InGa2Al3PN5 in Cm | SCAN | excess enthalpy over a mechanical mixture of P1 InGa2Al3P6 and P1 InGa2Al3N6: 214.0 meV atom⁻¹
InGa2Al3P2N4 in Cm, #8 | DFT-PBEsol | excess enthalpy over a mechanical mixture of P1 InGa2Al3P6 and P1 InGa2Al3N6: 249.7 meV atom⁻¹